Relaxed structures from a DFT study of the aqueous cleavage of the Si-N bond of SiF3-NHCH3 (a cluster model of SiCN) by water (helped by H3PO4); 3 further explicit waters

They can include metastable forms and fragments. Learned potentials proposed many of the starting structures.

The reactants' complex (1 C, 3 F, 15 H, 1 N, 8 O, 1 P and 1 Si atoms, singlet), relaxed in B3LYP-D4 in a continuum of water:
30
pbc="F F F"
C -2.153 -0.126 -2.101
N -1.129 -0.731 -1.228
Si -0.519 -2.271 -1.442
F -1.682 -3.36 -1.414
F 0.501 -2.628 -0.277
F 0.247 -2.577 -2.809
O -2.065 -0.438 1.439
O 0.454 -0.023 2.123
P 0.99 1.247 1.351
O 0.291 2.515 1.957
O 2.462 1.412 1.829
O 0.813 1.127 -0.128
O -2.285 2.305 1.735
O 2.58 -0.44 -1.503
O 4.144 -0.146 0.69
H -2.656 0.689 -1.561
H -1.718 0.281 -3.028
H -2.913 -0.874 -2.37
H -0.445 -0.04 -0.879
H -1.912 -0.682 0.493
H -2.618 -1.136 1.822
H -0.505 -0.26 1.927
H -0.725 2.506 1.858
H 3.148 0.774 1.396
H -2.637 2.704 0.923
H -2.366 1.331 1.605
H 2.888 0.017 -2.3
H 4.219 -0.996 1.151
H 3.677 -0.346 -0.165
H 1.916 0.165 -1.094

The products' complex (1 C, 3 F, 15 H, 1 N, 8 O, 1 P and 1 Si atoms, singlet), relaxed in B3LYP-D4 in a continuum of water:
30
pbc="F F F"
C 1.16 2.493 0.317
N 0.148 2.386 -0.761
Si 2.425 -1.309 -0.483
F 2.983 -2.791 -0.856
F 2.441 -0.141 -1.614
F 3.926 -0.839 0.083
O -0.484 -3.824 -0.181
O -1.094 -0.181 -0.916
P -1.876 -0.354 0.367
O -2.966 0.619 0.678
O -2.478 -1.855 0.278
O -0.864 -0.383 1.596
O -2.343 3.25 0.247
O 1.667 -1.048 0.972
O 0.832 -1.836 -1.198
H 0.757 2.022 1.221
H 1.37 3.553 0.506
H 2.077 1.98 0.006
H 0.058 -0.681 1.362
H 0.481 2.799 -1.639
H -1.253 -3.271 0.078
H -0.12 -4.161 0.652
H -0.122 1.397 -0.947
H -3.104 -2.073 0.99
H -2.643 2.319 0.407
H -2.973 3.613 -0.394
H 2.24 -0.721 1.684
H -0.744 2.862 -0.487
H 0.419 -2.68 -0.811
H 0.078 -1.143 -1.158

An intermediate (1 C, 3 F, 15 H, 1 N, 8 O, 1 P and 1 Si atoms, singlet), relaxed in B3LYP-D4 in a continuum of water:
30
pbc="F F F"
C 0.505 -2.368 2.058
N 0.902 -0.984 2.423
Si 0.003 0.509 1.611
F -1.391 -0.41 1.325
F 1.369 1.448 1.877
F -0.64 0.984 3.086
O -0.486 2.401 -1.696
O 3.112 -0.402 -0.22
P 1.87 0.133 -0.819
O 0.577 0.031 0.029
O 2.058 1.665 -1.194
O 1.517 -0.633 -2.155
O -0.836 1.99 0.84
O -2.35 -1.34 -1.065
O -0.932 0.021 -2.889
H -0.523 -2.551 2.386
H 1.182 -3.085 2.542
H 0.567 -2.483 0.97
H 1.901 -0.871 2.217
H -0.771 1.625 -2.247
H -0.847 3.202 -2.106
H 0.834 -0.881 3.441
H -2.165 -2.29 -1.104
H 1.203 2.103 -1.453
H -0.758 2.148 -0.16
H -1.975 -1.043 -0.209
H -1.76 2.143 1.1
H -1.511 -0.512 -2.275
H -1.258 -0.132 -3.789
H 0.604 -0.418 -2.522

An intermediate (1 C, 3 F, 15 H, 1 N, 8 O, 1 P and 1 Si atoms, singlet), relaxed in B3LYP-D4 in a continuum of water:
30
pbc="F F F"
C -2.795 -0.212 -2.293
N -1.777 -0.89 -1.481
Si -0.222 -0.298 -1.053
F 1.077 -0.079 -2.045
F -0.676 1.324 -1.371
F 0.333 -1.884 -0.736
O -3.083 -0.5 1.051
O -1.372 0.837 2.415
P -0.049 1.17 1.659
O -0.223 2.561 0.921
O 1.108 1.234 2.591
O 0.134 0.09 0.558
O 3.273 1.295 -0.831
O 2.496 -2.215 0.923
O 3.208 0.178 1.489
H -3.009 0.786 -1.891
H -2.493 -0.098 -3.349
H -3.728 -0.794 -2.266
H -2.646 -0.73 0.187
H -1.811 -1.901 -1.601
H -3.261 -1.352 1.482
H -2.082 0.311 1.883
H -0.534 2.45 -0.006
H 2.429 0.606 1.985
H 2.565 0.888 -1.366
H 3.043 2.237 -0.782
H 2.212 -2.715 1.705
H 1.7 -2.15 0.352
H 3.255 0.648 0.577
H 2.932 -0.797 1.295

An intermediate (1 C, 3 F, 15 H, 1 N, 8 O, 1 P and 1 Si atoms, singlet), relaxed in B3LYP-D4 in a continuum of water:
30
pbc="F F F"
C -2.362 -0.835 -1.602
N -0.946 -1.18 -1.566
Si 0.426 -0.193 -1.72
F 1.448 -1.51 -1.277
F 1.344 -0.001 -3.064
F -0.495 1.166 -2.196
O -1.124 -1.249 1.895
O -0.733 1.135 1.261
P 0.662 1.58 0.77
O 0.578 3.076 0.398
O 1.744 1.517 1.859
O 1.105 0.696 -0.412
O -1.125 3.667 -1.381
O 1.224 -2.427 1.228
O 2.766 -0.647 2.527
H -2.746 -0.507 -0.618
H -2.552 -0.027 -2.319
H -2.955 -1.708 -1.917
H -1.829 -1.611 1.335
H -0.779 -2.115 -1.208
H -0.307 -1.763 1.661
H -0.892 0.121 1.518
H -0.143 3.363 -0.292
H 2.261 -1.375 2.073
H -1.105 2.798 -1.834
H -2.027 3.759 -1.033
H 1.35 -2.216 0.275
H 1.354 -3.384 1.317
H 2.18 0.583 2.123
H 3.676 -0.711 2.196

An intermediate (1 C, 3 F, 15 H, 1 N, 8 O, 1 P and 1 Si atoms, singlet), relaxed in B3LYP-D4 in a continuum of water:
30
pbc="F F F"
C -2.123 0.332 -2.139
N -1.656 -0.77 -1.258
Si 0.213 -1.247 -1.312
F -0.154 -2.386 -0.206
F 1.795 -1.752 -1.355
F 0.034 -1.535 -2.9
O -2.078 0.315 1.458
O 0.666 0.452 1.663
P 1.15 1.091 0.401
O 0.689 2.563 0.188
O 2.696 1.189 0.273
O 0.6 0.301 -0.846
O -1.844 2.848 0.468
O 1.797 -1.981 2.275
O 3.982 -0.849 1.112
H -3.19 0.52 -1.961
H -1.551 1.239 -1.914
H -1.969 0.053 -3.188
H -1.895 -0.523 -0.281
H -2.213 -1.607 -1.462
H -2.6 0.061 2.234
H -1.131 0.278 1.732
H -0.328 2.713 0.272
H 3.234 0.361 0.586
H -2.289 2.903 -0.392
H -2.089 1.961 0.834
H 1.309 -1.136 2.126
H 1.36 -2.615 1.685
H 4.325 -1.387 0.382
H 3.261 -1.391 1.528

An intermediate (1 C, 3 F, 15 H, 1 N, 8 O, 1 P and 1 Si atoms, singlet), relaxed in B3LYP-D4 in a continuum of water:
30
pbc="F F F"
C -3.361 1.756 -0.211
N -1.981 2.288 -0.326
Si -0.484 1.306 0.42
F 0.481 2.63 0.021
F -0.838 1.967 1.931
F -0.201 0.634 -1.123
O -1.399 -0.122 0.795
O 1.153 -2.064 1.457
P 0.569 -2.899 0.369
O 0.399 -4.383 0.892
O -0.832 -2.393 -0.095
O 1.472 -3.045 -0.901
O 1.053 0.525 1.096
O 1.982 -0.77 -1.963
O 3.395 0.84 -0.141
H -4.072 2.466 -0.653
H -3.605 1.606 0.848
H -3.425 0.796 -0.734
H -1.777 2.452 -1.317
H 3.643 1.725 -0.452
H -1.777 -0.143 1.685
H 1.055 -0.468 1.269
H -1.957 3.22 0.101
H -1.104 -1.45 0.277
H 0.039 -5.024 0.254
H 1.92 0.738 0.649
H 1.155 -0.277 -1.776
H 1.708 -2.147 -1.354
H 2.644 -0.3 -1.41
H 4.147 0.534 0.392

An intermediate (1 C, 3 F, 15 H, 1 N, 8 O, 1 P and 1 Si atoms, singlet), relaxed in B3LYP-D4 in a continuum of water:
30
pbc="F F F"
C -1.913 1.268 -1.18
N -1.619 0.94 0.24
Si -0.782 2.281 1.329
F -0.816 1.178 2.544
F -2.105 3.206 1.125
F -0.093 3.419 2.339
O 0.697 -3.104 -2.846
O 2.595 -1.045 1.104
P 1.587 -1.098 -0.093
O 0.174 -1.329 0.334
O 2.216 -2.191 -1.004
O 1.728 0.239 -0.927
O -1.548 -2.505 -1.459
O 1.811 0.189 3.241
O 0.493 2.296 0.265
H -2.474 0.444 -1.641
H -0.971 1.414 -1.719
H -2.511 2.186 -1.229
H -1.029 0.086 0.269
H 0.785 -4.065 -2.943
H 1.623 -2.566 -1.762
H 2.279 -0.541 1.931
H -2.08 -1.812 -1.879
H 1.257 1.023 -0.526
H -2.495 0.669 0.699
H -0.2 -2.956 -2.442
H -1.004 -2.036 -0.782
H 2.311 1.007 3.388
H 1.199 2.928 0.473
H 0.883 0.474 3.152
